{"formula": "clean (0001) facet of Ru", "case": "reaction Ru(cymene)(chd) → Ru(cymene)* + chd* (Ru(cymene)(chd) = (1,3-cyclohexadiene)(p-cymene)ruthenium), at a gas pressure of 10 Pa, in a 1.01 nm² simulation cell", "xc": "transition-state theory on r2SCAN+rVV10", "remark": "this method missed its lab check on sticking probabilities; a higher saddle may lie on the way; crowded by its periodic images; the adsorbed molecule has a nearly broken bond", "log10 of the net rate per site in s⁻¹ at 150 °C, ignoring competing reactions": 4.2, "log10 of the net rate per site in s⁻¹ at 250 °C, ignoring competing reactions": 4.1, "log10 of the net rate per site in s⁻¹ at 350 °C, ignoring competing reactions": 4.1, "log10 of the net rate per site in s⁻¹ at 450 °C, ignoring competing reactions": 4.0}
{"formula": "bare Cu(111)", "case": "inhibitor layer of pivalic acid (bound by tBuCOOH → C5H9O2* + ½ H2), 1.48 nm² cell, 0.7 molecules per nm²", "xc": "r2SCAN+rVV10", "covered area fraction (van der Waals spheres)": 0.20, "maximum opening diameter [angstrom]": 9.2, "mean thickness of the molecular layer, from the surface to each molecule's top atom [angstrom]": 5.8}
{"formula": "the gas-phase reaction Be(NEt2)2 → Be(NEt2) + NEt2", "xc": "a collision-limit estimate on CCSD(T)//PBE0-D3(BJ)", "remark": "not checked against measurements", "log10 of an upper bound on the high-pressure rate constant in s⁻¹ at 200 °C": -28.6, "log10 of an upper bound on the high-pressure rate constant in s⁻¹ at 300 °C": -20.2, "log10 of an upper bound on the high-pressure rate constant in s⁻¹ at 400 °C": -14.3}
{"formula": "TaI5/hydroxylated α-Al2O3(0001), bridging OH density 15.3 nm⁻²", "case": "intact molecule, surface coverage 0.73 nm^-2", "xc": "r2SCAN+rVV10", "remark": "a bond of the surface opens", "Q_Bader(adsorbate), net [e]": -0.28, "adsorption-induced vacuum level shift [eV]": 2.68}